| Formula | Space group | Case | Theory | Remark | Result |
|---|---|---|---|---|---|
| orthorhombic BaCuO₂ | Cmcm | T = 300 K | r2SCAN meta-GGA | - | lattice thermal conductivity κL 5.7 W/mK; κ_lat without phonon-isotope scattering 5.7 W/mK; lattice thermal conductivity at a grain size of 100 nm 3.5 W/mK; phonon thermal diffusivity Dph 2.6 mm²/s; isochoric heat capacity per unit volume 2.17 MJ/(m³ K); specific-heat-weighted anharmonic phonon linewidth in percent of frequency 2.6 |
| CsPO2N2H4 | P43212 | - | r2SCAN meta-GGA | signs depend on the cell's orientation | piezoelectric modulus e14 -0.03 C/m² |
| orthorhombic AgPd₂(PO₄)₂ | Fddd | - | r2SCAN meta-GGA | - | u_rms(Ag) along a at 298 K 0.079 Å; r.m.s. amplitude of vibration of silver parallel to the b axis at 298 K 0.088 Å; rms displacement of Ag along c at 298 K 0.101 Å; u_rms(Pd) along a at 298 K 0.071 Å; r.m.s. amplitude of vibration of palladium parallel to the b axis at 298 K 0.083 Å; rms displacement of Pd along c at 298 K 0.066 Å |
| cubic Zn₂TiO₄ | Fd3̄m | positive charge carriers (holes) | HSE06 + spin-orbit coupling | - | S (300 K, doping 1e+18 cm⁻³) 642 uV/K; S (300 K, doping 1e+19 cm⁻³) 444 uV/K; S (300 K, doping 1e+20 cm⁻³) 252 uV/K; S (300 K, doping 1e+21 cm⁻³) 98 uV/K |
| monoclinic Na₃AlF₆ | P2₁/c | - | r2SCAN meta-GGA | - | vibrational free energy at 50 K 54 meV atom⁻¹; vibrational free energy at 100 K 52 meV atom⁻¹; vibrational free energy at 200 K 40 meV atom⁻¹; vibrational free energy at 298 K 20 meV atom⁻¹; vibrational free energy at 600 K -79 meV atom⁻¹; vibrational free energy at 1000 K -268 meV atom⁻¹ |
| Ti3O3N2 | Cm | - | r2SCAN meta-GGA | signs depend on the cell's orientation | piezoelectric matrix element d11 (strain-charge form) -0.6 pC/N; piezoelectric matrix element d12 (strain-charge form) -0.3 pC/N; piezoelectric matrix element d13 (strain-charge form) 1.3 pC/N; piezoelectric matrix element d15 (strain-charge form) 1.1 pC/N; piezoelectric matrix element d24 (strain-charge form) 1.8 pC/N; piezoelectric matrix element d26 (strain-charge form) 1.7 pC/N |
| monoclinic Sr₂Bi₂O₂S₃ | C2/m | - | r2SCAN meta-GGA | - | rms vibrational amplitude of strontium along a single axis at T = 0 K 0.043 Å; rms vibrational amplitude of bismuth along a single axis at T = 0 K 0.035 Å; rms vibrational amplitude of oxygen along a single axis at T = 0 K 0.059 Å; rms vibrational amplitude of sulfur along a single axis at T = 0 K 0.060 Å |
| trigonal Rb₂LiCoH₆ | P3̄m1 | - | r2SCAN meta-GGA | - | vibrational free energy at 50 K 133 meV atom⁻¹; vibrational free energy at 100 K 130 meV atom⁻¹; vibrational free energy at 200 K 120 meV atom⁻¹; vibrational free energy at 298 K 105 meV atom⁻¹; vibrational free energy at 600 K 34 meV atom⁻¹; vibrational free energy at 1000 K -105 meV atom⁻¹ |
| olivine Mn₂GeS₄ | - | T = 600 K | r2SCAN meta-GGA | - | κL along a 0.93 W/mK; κL,b 1.3 W/mK; phonon thermal conductivity parallel to c 1.7 W/mK |
| MgGa2Se4 | R-3m | at 300 K | r²SCAN+rVV10 | - | cutoff frequency for 50% of the phonon heat transport in 100 nm grains 67 cm⁻¹; cutoff frequency for 90% of the phonon heat transport in 100 nm grains 111 cm⁻¹ |
| TeS2 | C2 | - | r²SCAN+rVV10 and r²SCAN | - | elastic stiffness constant C11 16.8 GPa; elastic stiffness constant C12 9.6 GPa; elastic stiffness constant C13 16.4 GPa; elastic stiffness constant C22 22.1 GPa; elastic stiffness constant C23 18.4 GPa; elastic stiffness constant C33 84.9 GPa |
| tetragonal LiNH₂ | - | - | r2SCAN meta-GGA | - | rms vibrational amplitude of lithium along a single axis at T = 0 K 0.089 Å; rms vibrational amplitude of nitrogen along a single axis at T = 0 K 0.073 Å; rms vibrational amplitude of hydrogen along a single axis at T = 0 K 0.167 Å |
| tetragonal BaLa₂Sc₂O₇ | P4₂/mnm | T = 300 K | r2SCAN meta-GGA | - | lattice thermal conductivity κL 3.4 W/mK; κ_lat without phonon-isotope scattering 3.4 W/mK; lattice thermal conductivity at a grain size of 100 nm 2.5 W/mK; phonon thermal diffusivity Dph 1.4 mm²/s; isochoric heat capacity per unit volume 2.36 MJ/(m³ K); specific-heat-weighted anharmonic phonon linewidth in percent of frequency 3.2 |
| orthorhombic Zn₂SnGeN₄ | Pmn2₁ | n-type conduction | HSE06 + spin-orbit coupling | - | highest power factor normalised by the relaxation time at room temperature 1.7 ×10¹⁰ W/(m K² s); highest power factor normalised by the relaxation time at 600 K 4.6 ×10¹⁰ W/(m K² s); highest power factor normalised by the relaxation time at 900 K 8.3 ×10¹⁰ W/(m K² s) |
| orthorhombic Ag₂SiO₃ | P2₁2₁2₁ | - | r2SCAN meta-GGA | signs depend on the cell's orientation | piezoelectric modulus e14 0.06 C/m²; piezoelectric modulus e25 -0.06 C/m²; piezoelectric modulus e36 0.40 C/m² |
| CaBi2SnO6 | R3 | - | r2SCAN meta-GGA | without LO-TO splitting | top zone-centre optical mode 621 cm⁻¹ |
| monoclinic CsBiO₂ | C2/c | - | r2SCAN meta-GGA | - | mass-specific isochoric heat capacity at 298 K 0.235 J/(g K) |
| tetragonal SrHfO₃ | P4/mbm | - | r2SCAN meta-GGA | - | Froehlich coupling parameter of the electron polaron 2.68; polaronic binding energy of a conduction electron 171 meV; conduction-band polaron mass 0.96 m_0; hole Fröhlich parameter αh 4.58; Eb (hole polaron) 302 meV; effective longitudinal optical phonon frequency 62 meV |
| tetragonal SnMoO₄ | I4₁md | T = 300 K | r2SCAN meta-GGA | - | 50% quantile of the κL-weighted phonon frequency distribution 90 cm⁻¹; 90% quantile of the κL-weighted phonon frequency distribution 199 cm⁻¹ |
| tetragonal AgNi₂VS₄ | P4̄2m | - | r2SCAN meta-GGA | - | rms displacement of Ag along c at 298 K 0.103 Å; √⟨u_⊥c²⟩ of Ag at 298 K 0.202 Å; rms displacement of Ni along c at 298 K 0.180 Å; √⟨u_⊥c²⟩ of Ni at 298 K 0.119 Å; rms displacement of V along c at 298 K 0.099 Å; √⟨u_⊥c²⟩ of V at 298 K 0.097 Å |
| Re3P4 | C2/m | - | r2SCAN meta-GGA | without LO-TO splitting | top zone-centre optical mode 457 cm⁻¹ |
| monoclinic K₃Co₂F₇ | C2 | - | r²SCAN+U | - | vibrational free energy at 50 K 39 meV atom⁻¹; vibrational free energy at 100 K 37 meV atom⁻¹; vibrational free energy at 200 K 21 meV atom⁻¹; vibrational free energy at 298 K -4 meV atom⁻¹; vibrational free energy at 600 K -124 meV atom⁻¹; vibrational free energy at 1000 K -341 meV atom⁻¹ |
| orthorhombic Cu₂ZnSiSe₄ | Pmn2₁ | - | r²SCAN + spin-orbit coupling | The undoped crystal's own electrons and holes change the coefficient by 10 μV/K or more up to 10¹⁸ per cm³ at 900 K, and the second set's often at heavier doping and lower temperature too. Those values hang on the gap, and on giving electrons and holes the same relaxation time. r2SCAN usually makes a gap too narrow. HSE06 gives these bands a gap of 1.64 eV | intrinsic conductivity per unit relaxation time (σ/τ) at T = 600 K 0.00057 ×10¹⁸ per Ω m s; intrinsic conductivity per unit relaxation time (σ/τ) at T = 900 K 0.020 ×10¹⁸ per Ω m s |
| CuCdF4 | I4/mcm | - | r2SCAN meta-GGA | - | vibrational free energy at 50 K 47 meV atom⁻¹; vibrational free energy at 100 K 44 meV atom⁻¹; vibrational free energy at 200 K 31 meV atom⁻¹; vibrational free energy at 298 K 8 meV atom⁻¹; vibrational free energy at 600 K -101 meV atom⁻¹; vibrational free energy at 1000 K -303 meV atom⁻¹ |